First-principles data

r²SCAN+rVV10 predicts that the reaction O-H* + HfCl4 → O-HfCl3* + HCl at a full inhibitor layer of 1,3-dimethylimidazol-2-ylidene (bound by IMe + H* → C5H9N2*; 0.8 per nm²) on amorphous HfO2 with 6.7 OH per nm² (1.19 nm² cell) (remark: not checked against measurements; one patch of a glass that a learned potential made) has a reaction energy including product desorption, relative to the separated reactants of -1.34 eV.